| crystal | system | theory | remark | core-level Cl 2p3/2 binding energy (from the vacuum level of the adsorbate-free surface, calibrated to one measured line) [eV] |
|---|---|---|---|---|
| bare, unpassivated (10$\bar{1}$0) AlN | Cl atom (bonded to Cl) of intact adsorbed Cl2, at a coverage of 1.08/nm² | PBEsol ΔSCF on r²SCAN+rVV10 geometries | its lab check passed, but had no case like this; at best metastable, as a reacted form is lower | 202.39 |